First-principles data

At the r2SCAN+rVV10 level, the reaction B-N + H2O → B-OH + H-N of one molecule with one B-N bond in amorphous SiBCN network in which 8% of the atoms are hydrogen (simulation cell Si28B24N54C8H10) (at one 1.45 Å bond picked for a low transition state, with the attacked B bonded to 3 N, and the leaving N to 1 H and 2 B at angles of 104° and 118° to the bond, with the molecule beside it, before it reacts) (remark: the glass is a bond-switching model; other bonds change too) shows a Bader charge on the attacked B atom of 2.28 e, a Bader charge on the leaving N atom of -2.01 e, a partial charge (Bader) on the molecule's O of -1.37 e and a Bader charge of the transferred hydrogen of 0.66 e.

According to r2SCAN+rVV10, the reaction B-O + HF → B-F + H-O of one molecule with one B-O bond in BPSG (Si28B6P4O75 model, Si:B:P = 14:3:2) (at one 1.36 Å bond picked for a low transition state, with the attacked B bonded to 3 O, and the leaving O to 1 B and 1 Si at an angle of 139° to the bond, before the molecule comes) (remark: the glass is a bond-switching model) has a Bader charge on the attacked B atom of 2.43 e and a Bader charge on the leaving O atom of -1.63 e.